Calculated properties

[Cd(C3H2O4)(H2O)6](aq), capped trigonal prismatic, singlet, ligand bound by 1 carboxyl O; ligand, in any protonation state: malonate by B3LYP-D4/C-PCM with 12 explicit outer waters -> average Cd–O(carboxyl) bond length 2.409 Å, ⟨r(Cd–OH2)⟩ 2.422 Å, n_HB donated to outer-shell waters 8, number of H-bonds accepted from outer-shell waters 8